Calculated properties

formula, symmetry, method, theoretical least direct gap [eV], theoretical band gap with spin-orbit coupling [eV]
HgW₂Se₂S₂, No. 164, HSE06 hybrid DFT, 0.95, 0.52